We ran Boltzmann equation in r²SCAN on La6MnSn2S14 (P3) and found that its r2SCAN BTE coherent share of κ_lat at room temperature is 16.51 % and its mode-averaged phonon linewidth normalized by frequency at room temperature with the r2SCAN meta-GGA is 3.0 %.